First-principles data

Formula	Space group	Case	Theory	Remark	Result
Nb₅N₆	P6₃/mcm	biaxially strained by -3% in the (0001) plane	r²SCAN	-	density of states within about 0.4 eV of the Fermi level 0.306 states/eV per atom; energy relative to the unstrained cell 40.82 meV/atom; mean in-plane stress, positive in tension -20.27 GPa
LaTe₂	Pa3̄	-	LDA	doubtful	density of states within about 0.4 eV of the Fermi level 0.847 states/eV per atom
LiCuTi₄S₈	F4̄3m	under uniaxial strain of -1% in the [111] direction	PBE	doubtful	density of states within about 0.4 eV of the Fermi level 0.489 states/eV per atom
Zr₃TiN₄	P4/mmm	-	LAK	-	density of states within about 0.4 eV of the Fermi level 0.374 states/eV per atom
HfTa₃Se₅O₃	Pmm2	-	PBE	-	density of states within about 0.4 eV of the Fermi level 0.287 states/eV per atom
Ta₂W₃MoC₆	Cm	-	WC	-	density of states within about 0.4 eV of the Fermi level 0.423 states/eV per atom
Nb₃SnS₈	P4̄m2	-	PBEsol	doubtful	density of states within about 0.4 eV of the Fermi level 0.699 states/eV per atom
SrPbSn	P6₃/mmc	lattice parameters set to SrGaSn values	PBEsol	-	density of states within about 0.4 eV of the Fermi level 0.291 states/eV per atom
WMoSe₂Te₂	Pm	-	TPSS	-	density of states within about 0.4 eV of the Fermi level 0.298 states/eV per atom
ZrMoN₂	P3m1	-	LAK	-	density of states within about 0.4 eV of the Fermi level 0.408 states/eV per atom
HfMo₂N₃	P6₃/mmc	biaxially strained by +3% in the (112̄0) plane	r²SCAN	-	density of states within about 0.4 eV of the Fermi level 0.350 states/eV per atom; energy relative to the unstrained cell 39.11 meV/atom; mean in-plane stress, positive in tension 19.44 GPa
AuAg9In2	Cmmm	+1.6% uniaxial strain along [100]	optB88-vdW	-	density of states within about 0.4 eV of the Fermi level 0.299 states/eV per atom; uniaxial stress, positive in tension 1.428 GPa